First-principles data

RPBE gives GaPtSc [Pnma, no. 62] (remark: not checked against measurements) an EPC constant λ of 0.474, a transport electron-phonon coupling constant λ$_{tr}$ along a of 0.548, a λ$_{tr}$ (∥ b) of 0.481, a λ$_{tr}$ along the c axis of 0.477 and an ω$_{log}$ of 10.2 meV.